Relaxed structures from a DFT study of these cases:
- the reaction Cr(CH3COO)2* + CH3COOH(g) → Cr(CH3COO)3* + H* (on O) at a top Cr atom (originally bonded to 5 O) on bare Cr2O3(01-12)
- the reaction Cr(CH3COO)3* + 3 H* (on O) → Cr vacancy holding 3 H + Cr(CH3COO)3(g) at a top Cr atom (originally bonded to 5 O) on bare Cr2O3(01-12)
- the reaction Cr* + 3 CH3COOH(g) → Cr vacancy holding 3 H + Cr(CH3COO)3(g) at a top Cr atom (originally bonded to 5 O) on bare Cr2O3(01-12)
- the etch reaction 1/2 Cr2O3(s) + 3 CH3COOH(g) → Cr(CH3COO)3(g) + 1.5 H2O(g) of bulk Cr2O3 (R-3c)
- a top Cr atom (originally bonded to 5 O) carrying 2 CH3COO (the surface has 2 H on its O atoms) on bare Cr2O3(01-12)
- a top Cr atom (originally bonded to 5 O) carrying 3 CH3COO (the surface has 3 H on its O atoms) on bare Cr2O3(01-12)

They can include metastable forms and reference structures, such as a clean host or a free molecule. Learned potentials proposed many of the starting structures, and made any amorphous part.

A slab (6 C, 60 Cr, 12 H and 96 O atoms), relaxed in r2SCAN+rVV10 with the first 40 atoms held:
174
Lattice="11.2224 0 0 0.7753 11.764 0 0 0 30" pbc="T T F"
O 6.699 0.381 6.001
O 8.781 2.297 6
O 2.366 2.734 6.001
O 4.447 4.649 6.001
O 9.254 5.087 6.001
O 11.336 7.002 6
O 4.92 7.439 6.001
O 7.002 9.354 6
O 11.809 9.793 6
O 2.668 11.708 6
Cr 8.528 0.431 6.454
Cr 0.94 1.505 6.454
Cr 4.194 2.784 6.455
Cr 7.828 3.858 6.454
Cr 11.083 5.137 6.454
Cr 3.494 6.21 6.454
Cr 6.749 7.489 6.454
Cr 10.383 8.564 6.454
Cr 2.415 9.842 6.454
Cr 6.048 10.916 6.454
O 10.481 0.625 7.013
O 4.371 0.895 7.015
O 6.147 2.977 7.014
O 11.26 3.249 7.014
O 1.813 5.33 7.013
O 6.926 5.601 7.015
O 8.702 7.683 7.013
O 2.592 7.954 7.014
O 4.368 10.035 7.013
O 9.481 10.307 7.014
Cr 6.224 1.165 7.738
Cr 9.699 2.325 7.737
Cr 1.89 3.519 7.738
Cr 5.364 4.678 7.737
Cr 8.779 5.871 7.738
Cr 1.031 7.031 7.737
Cr 4.445 8.223 7.737
Cr 7.92 9.383 7.737
Cr 11.334 10.577 7.737
Cr 3.585 11.736 7.737
O 8.146 1.103 8.208
O 1.71 1.551 8.212
O 3.81 3.456 8.208
O 8.599 3.901 8.206
O 10.7 5.803 8.205
O 4.265 6.254 8.208
O 6.365 8.161 8.206
O 11.156 8.611 8.204
O 2.031 10.518 8.202
O 6.82 10.961 8.207
O 5.559 1.517 9.572
O 10.359 1.959 9.576
O 1.238 3.861 9.593
O 6.012 4.31 9.58
O 8.111 6.216 9.572
O 1.692 6.65 9.553
O 3.786 8.572 9.574
O 8.576 9.013 9.569
O 10.665 10.927 9.572
O 4.239 11.381 9.577
Cr 8.827 0.727 10.004
Cr 1.034 1.915 10.014
Cr 4.481 3.081 10.006
Cr 7.914 4.267 9.999
Cr 11.384 5.43 10.004
Cr 3.574 6.618 10.003
Cr 7.045 7.785 10.001
Cr 10.475 8.971 10
Cr 2.709 10.141 9.99
Cr 6.137 11.324 10
O 1.128 0.087 10.698
O 2.902 2.172 10.712
O 8.019 2.441 10.69
O 9.788 4.517 10.688
O 3.675 4.792 10.707
O 5.459 6.869 10.694
O 10.555 7.133 10.652
O 1.124 9.233 10.679
O 6.244 9.498 10.693
O 8.014 11.581 10.69
Cr 2.992 0.352 11.395
Cr 6.43 1.531 11.37
Cr 9.893 2.692 11.378
Cr 2.097 3.882 11.424
Cr 5.545 5.044 11.385
Cr 8.991 6.231 11.377
Cr 1.188 7.402 11.374
Cr 4.665 8.573 11.382
Cr 8.129 9.748 11.373
Cr 11.537 10.929 11.384
O 4.902 0.302 11.803
O 9.691 0.742 11.817
O 0.567 2.646 11.844
O 5.341 3.086 11.814
O 7.447 4.996 11.804
O 1.009 5.447 11.819
O 3.113 7.374 11.81
O 7.918 7.798 11.804
O 10.023 9.689 11.82
O 3.582 10.148 11.779
O 11.72 7.747 13.08
O 2.32 0.709 13.227
O 7.112 1.16 13.172
O 9.203 3.058 13.17
O 4.835 5.403 13.183
O 9.654 5.853 13.182
O 5.331 8.191 13.196
O 7.444 10.116 13.165
O 0.975 10.585 13.183
O 2.741 3.472 13.254
Cr 2.878 10.501 13.542
Cr 4.643 3.409 13.641
Cr 8.105 4.624 13.617
Cr 3.709 7.004 13.611
Cr 7.245 8.155 13.63
Cr 10.761 9.274 13.633
Cr 6.36 11.695 13.609
Cr 9.03 1.089 13.652
Cr 1.211 2.297 13.652
Cr 0.415 5.911 13.667
O 2.261 5.982 14.226
O 4.784 10.747 14.235
O 6.532 3.694 14.331
O 7.276 6.328 14.326
O 10.879 1.387 14.398
O 4.744 1.592 14.382
O 0.439 4.005 14.42
O 9.123 8.413 14.365
O 3.045 8.736 14.395
O 9.876 11.031 14.357
Cr 6.709 1.804 14.932
Cr 9.957 3.132 14.923
Cr 5.662 5.356 14.898
Cr 9.173 6.526 14.891
Cr 4.959 8.969 14.948
Cr 8.226 10.15 14.912
Cr 3.194 0.562 15.023
Cr 11.704 11.266 15.026
Cr 2.362 4.327 15.053
O 8.53 1.893 15.374
O 4.235 4.202 15.392
O 8.971 4.674 15.388
O 11 6.62 15.441
O 6.805 8.924 15.381
O 11.66 9.34 15.422
O 2.4 11.104 15.367
O 7.256 11.705 15.365
O 2.135 2.215 15.516
O 4.677 6.982 15.451
H 11.289 7.557 15.487
H 3.898 6.892 16.056
Cr 2.202 9.275 16.092
H 1.501 2.019 16.217
O 2.364 7.329 16.731
O 1.893 5.144 16.839
O 4.233 9.596 16.757
O 3.798 0.066 16.868
O 11.469 11.702 16.955
C 1.69 6.338 17.182
C 4.57 10.689 17.373
O 1.569 10.076 17.808
C 0.799 11.08 17.909
H 11.122 5.854 18.242
H 11.497 7.606 18.157
C 0.686 6.604 18.264
H 5.862 9.886 18.826
C 4.974 10.52 18.8
H 1.202 6.551 19.226
H 10.046 0.369 19.338
H 4.181 9.988 19.326
H 5.182 11.478 19.267
C 11.771 11.605 19.295
H 0.569 0.551 19.539
H 11.809 10.798 20.024

A slab (6 C, 60 Cr, 12 H and 96 O atoms), relaxed in r2SCAN+rVV10 with the first 40 atoms held:
174
Lattice="11.2224 0 0 0.7753 11.764 0 0 0 30" pbc="T T F"
O 6.699 0.381 6.001
O 8.781 2.297 6
O 2.366 2.734 6.001
O 4.447 4.649 6.001
O 9.254 5.087 6.001
O 11.336 7.002 6
O 4.92 7.439 6.001
O 7.002 9.354 6
O 11.809 9.793 6
O 2.668 11.708 6
Cr 8.528 0.431 6.454
Cr 0.94 1.505 6.454
Cr 4.194 2.784 6.455
Cr 7.828 3.858 6.454
Cr 11.083 5.137 6.454
Cr 3.494 6.21 6.454
Cr 6.749 7.489 6.454
Cr 10.383 8.564 6.454
Cr 2.415 9.842 6.454
Cr 6.048 10.916 6.454
O 10.481 0.625 7.013
O 4.371 0.895 7.015
O 6.147 2.977 7.014
O 11.26 3.249 7.014
O 1.813 5.33 7.013
O 6.926 5.601 7.015
O 8.702 7.683 7.013
O 2.592 7.954 7.014
O 4.368 10.035 7.013
O 9.481 10.307 7.014
Cr 6.224 1.165 7.738
Cr 9.699 2.325 7.737
Cr 1.89 3.519 7.738
Cr 5.364 4.678 7.737
Cr 8.779 5.871 7.738
Cr 1.031 7.031 7.737
Cr 4.445 8.223 7.737
Cr 7.92 9.383 7.737
Cr 11.334 10.577 7.737
Cr 3.585 11.736 7.737
O 8.145 1.102 8.207
O 1.711 1.551 8.21
O 3.81 3.457 8.206
O 8.599 3.901 8.205
O 10.701 5.803 8.205
O 4.265 6.255 8.209
O 6.366 8.16 8.207
O 11.156 8.61 8.204
O 2.031 10.516 8.204
O 6.82 10.96 8.207
O 5.557 1.515 9.571
O 10.356 1.958 9.574
O 1.235 3.864 9.586
O 6.014 4.311 9.578
O 8.112 6.215 9.573
O 1.693 6.651 9.555
O 3.786 8.572 9.577
O 8.577 9.013 9.569
O 10.671 10.926 9.577
O 4.237 11.381 9.577
Cr 8.825 0.727 10.004
Cr 1.03 1.92 10.016
Cr 4.48 3.082 10.004
Cr 7.915 4.262 9.999
Cr 11.384 5.43 10.003
Cr 3.575 6.617 10.006
Cr 7.045 7.782 10
Cr 10.477 8.97 9.996
Cr 2.711 10.142 9.994
Cr 6.133 11.325 10
O 1.128 0.086 10.699
O 2.9 2.173 10.707
O 8.017 2.438 10.691
O 9.79 4.516 10.686
O 3.677 4.792 10.705
O 5.459 6.869 10.695
O 10.557 7.135 10.653
O 1.124 9.232 10.683
O 6.243 9.495 10.691
O 8.012 11.579 10.689
Cr 2.99 0.356 11.396
Cr 6.427 1.53 11.37
Cr 9.902 2.691 11.377
Cr 2.091 3.88 11.421
Cr 5.544 5.043 11.385
Cr 8.994 6.226 11.375
Cr 1.193 7.4 11.375
Cr 4.664 8.573 11.385
Cr 8.118 9.748 11.369
Cr 11.546 10.931 11.389
O 4.898 0.302 11.803
O 9.691 0.737 11.812
O 0.566 2.648 11.83
O 5.341 3.086 11.809
O 7.451 4.992 11.805
O 1.013 5.452 11.823
O 3.114 7.373 11.819
O 7.921 7.796 11.807
O 10.019 9.691 11.818
O 3.586 10.151 11.787
O 11.722 7.747 13.082
O 2.319 0.709 13.217
O 7.104 1.154 13.171
O 9.212 3.047 13.174
O 2.752 3.485 13.227
O 4.837 5.406 13.182
O 9.667 5.843 13.178
O 5.34 8.189 13.193
O 7.434 10.109 13.164
O 0.972 10.575 13.208
Cr 9.019 1.082 13.64
Cr 4.642 3.409 13.638
Cr 8.114 4.608 13.609
Cr 3.703 6.99 13.626
Cr 7.251 8.151 13.63
Cr 10.743 9.261 13.577
Cr 2.902 10.519 13.56
Cr 6.334 11.696 13.618
Cr 1.245 2.299 13.7
Cr 0.439 5.905 13.668
O 6.544 3.687 14.321
O 2.268 5.969 14.257
O 7.283 6.323 14.314
O 4.774 10.761 14.269
O 10.865 1.36 14.372
O 4.75 1.598 14.374
O 0.431 4.024 14.437
O 9.148 8.407 14.377
O 3.065 8.749 14.428
O 9.882 11.015 14.352
Cr 6.705 1.804 14.928
Cr 9.979 3.099 14.928
Cr 5.666 5.345 14.895
Cr 9.159 6.499 14.876
Cr 4.987 8.968 14.934
Cr 8.219 10.158 14.903
Cr 3.134 0.686 15.049
Cr 11.697 11.316 15.024
Cr 2.377 4.245 15.067
O 8.532 1.873 15.369
O 2.126 2.25 15.422
O 4.261 4.187 15.4
O 8.979 4.656 15.392
O 4.707 6.98 15.446
O 6.826 8.919 15.393
O 11.694 9.275 15.436
O 2.37 11.115 15.374
O 7.253 11.699 15.372
O 10.978 6.544 15.509
H 11.109 5.746 16.039
H 11.137 8.71 15.989
H 3.939 6.905 16.067
Cr 2.331 9.334 16.141
O 2.497 7.379 16.8
O 4.249 9.643 16.755
O 3.832 0.117 16.868
O 1.908 5.209 16.865
O 11.411 11.668 16.955
C 1.813 6.399 17.257
C 4.813 10.723 17.254
O 1.593 10.116 17.816
H 6.561 9.798 17.93
C 0.801 11.11 17.906
C 5.791 10.453 18.346
C 0.89 6.688 18.412
H 11.723 7.703 18.352
H 11.309 5.957 18.468
H 6.231 11.376 18.71
H 5.298 9.905 19.15
H 1.477 6.62 19.332
C 11.812 11.686 19.276
H 10.046 0.363 19.352
H 0.548 0.72 19.414
H 0.75 10.934 20.046

A slab (6 C, 60 Cr, 12 H and 96 O atoms), relaxed in r2SCAN+rVV10 with the first 40 atoms held:
174
Lattice="11.2224 0 0 0.7753 11.764 0 0 0 30" pbc="T T F"
O 6.699 0.381 6.001
O 8.781 2.297 6
O 2.366 2.734 6.001
O 4.447 4.649 6.001
O 9.254 5.087 6.001
O 11.336 7.002 6
O 4.92 7.439 6.001
O 7.002 9.354 6
O 11.809 9.793 6
O 2.668 11.708 6
Cr 8.528 0.431 6.454
Cr 0.94 1.505 6.454
Cr 4.194 2.784 6.455
Cr 7.828 3.858 6.454
Cr 11.083 5.137 6.454
Cr 3.494 6.21 6.454
Cr 6.749 7.489 6.454
Cr 10.383 8.564 6.454
Cr 2.415 9.842 6.454
Cr 6.048 10.916 6.454
O 10.481 0.625 7.013
O 4.371 0.895 7.015
O 6.147 2.977 7.014
O 11.26 3.249 7.014
O 1.813 5.33 7.013
O 6.926 5.601 7.015
O 8.702 7.683 7.013
O 2.592 7.954 7.014
O 4.368 10.035 7.013
O 9.481 10.307 7.014
Cr 6.224 1.165 7.738
Cr 9.699 2.325 7.737
Cr 1.89 3.519 7.738
Cr 5.364 4.678 7.737
Cr 8.779 5.871 7.738
Cr 1.031 7.031 7.737
Cr 4.445 8.223 7.737
Cr 7.92 9.383 7.737
Cr 11.334 10.577 7.737
Cr 3.585 11.736 7.737
O 8.146 1.103 8.209
O 1.71 1.55 8.21
O 3.811 3.455 8.208
O 8.598 3.901 8.208
O 10.699 5.803 8.203
O 4.266 6.255 8.208
O 6.367 8.161 8.206
O 11.156 8.611 8.203
O 2.031 10.517 8.203
O 6.821 10.961 8.207
O 1.694 6.649 9.548
O 5.561 1.513 9.578
O 10.35 1.964 9.584
O 1.234 3.863 9.584
O 6.016 4.309 9.577
O 8.113 6.211 9.576
O 3.785 8.571 9.571
O 8.575 9.013 9.569
O 10.666 10.93 9.573
O 4.241 11.38 9.575
Cr 8.819 0.729 10.001
Cr 1.032 1.921 10.014
Cr 4.483 3.082 10.007
Cr 7.913 4.263 10.005
Cr 11.384 5.432 10.001
Cr 3.576 6.619 10.011
Cr 7.041 7.779 10
Cr 10.474 8.968 9.992
Cr 2.716 10.14 9.99
Cr 6.135 11.32 10.002
O 10.555 7.136 10.649
O 1.128 0.086 10.694
O 2.901 2.171 10.705
O 8.016 2.437 10.703
O 9.79 4.516 10.694
O 3.679 4.789 10.704
O 5.46 6.866 10.693
O 1.124 9.237 10.669
O 6.243 9.493 10.69
O 8.014 11.579 10.694
Cr 2.992 0.351 11.395
Cr 6.422 1.527 11.377
Cr 9.898 2.699 11.384
Cr 2.095 3.883 11.419
Cr 5.546 5.044 11.389
Cr 8.993 6.229 11.382
Cr 1.206 7.405 11.362
Cr 4.658 8.567 11.389
Cr 8.113 9.743 11.368
Cr 11.549 10.925 11.377
O 4.9 0.292 11.812
O 9.69 0.739 11.819
O 0.564 2.646 11.826
O 5.347 3.085 11.815
O 7.454 4.991 11.818
O 1.015 5.456 11.809
O 3.116 7.371 11.815
O 7.915 7.794 11.804
O 10.016 9.696 11.81
O 3.586 10.15 11.784
O 11.726 7.769 13.057
O 2.327 0.699 13.212
O 7.106 1.149 13.189
O 9.204 3.031 13.217
O 2.761 3.478 13.22
O 4.847 5.402 13.178
O 9.663 5.851 13.188
O 5.342 8.197 13.18
O 7.426 10.105 13.165
O 0.981 10.569 13.184
Cr 9.03 1.07 13.596
Cr 4.654 3.439 13.648
Cr 8.103 4.615 13.633
Cr 0.445 5.939 13.645
Cr 7.24 8.138 13.631
Cr 10.743 9.271 13.574
Cr 2.914 10.497 13.566
Cr 6.319 11.662 13.623
Cr 1.264 2.282 13.678
Cr 3.716 6.991 13.681
O 2.257 5.956 14.234
O 7.316 6.317 14.338
O 4.769 10.747 14.297
O 9.868 11.036 14.338
O 10.858 1.35 14.353
O 4.743 1.598 14.365
O 6.548 3.678 14.366
O 0.433 4.03 14.372
O 9.14 8.406 14.354
O 3.049 8.745 14.456
Cr 6.599 1.794 14.913
Cr 10.081 3.157 14.912
Cr 5.629 5.438 14.918
Cr 9.192 6.508 14.902
Cr 8.214 10.129 14.9
Cr 4.977 8.886 14.965
Cr 11.704 11.289 14.981
Cr 3.119 0.663 15.058
Cr 2.37 4.242 15.055
O 2.106 2.242 15.413
O 4.241 4.202 15.394
O 9.04 4.648 15.395
O 11.031 6.687 15.445
O 4.701 6.991 15.384
O 6.839 8.899 15.4
O 11.67 9.249 15.435
O 2.362 11.126 15.36
O 7.252 11.698 15.393
O 8.53 1.856 15.477
H 11.392 8.306 15.645
H 8.786 1.191 16.135
H 11.521 6.151 16.102
Cr 2.29 9.35 16.157
O 1.846 5.327 16.776
O 4.218 9.635 16.788
O 3.812 0.108 16.874
O 2.062 7.532 16.943
O 11.296 11.719 16.871
C 2.485 6.362 17.163
C 4.791 10.711 17.265
H 4.209 5.255 17.747
O 1.543 10.266 17.79
H 6.544 9.788 17.94
C 11.928 11.204 17.856
C 3.688 6.166 18.036
H 4.343 7.032 17.99
C 5.78 10.453 18.352
H 6.227 11.379 18.702
H 3.325 6.039 19.061
C 10.88 0.04 19.204
H 5.293 9.919 19.169
H 9.832 0.315 19.296
H 0.25 0.955 19.285
H 11.952 11.123 19.997

A molecule (6 C, 1 Cr, 9 H and 6 O atoms, net moment 3 μB), relaxed in r2SCAN+rVV10:
22
pbc="F F F"
Cr 0.023 -0.006 0.015
O -0.279 0.631 -1.855
C -0.991 1.576 -1.381
C -1.669 2.555 -2.273
O -1.118 1.63 -0.115
H -1.831 3.494 -1.75
H -2.642 2.144 -2.553
H -1.09 2.702 -3.181
O 1.656 1.027 0.527
C 1.445 0.694 1.739
C 2.325 1.172 2.839
O 0.433 -0.045 1.971
H 2.326 0.458 3.659
H 3.331 1.351 2.467
H 1.923 2.118 3.209
O -1.347 -1.453 -0.132
C -0.399 -2.284 -0.321
C -0.67 -3.724 -0.575
O 0.789 -1.823 -0.309
H -1.594 -4.025 -0.088
H -0.789 -3.864 -1.651
H 0.169 -4.331 -0.242
